r²SCAN gives Ir3Fe5(221) (Cmmm, no. 65) a work function of 4.9 eV.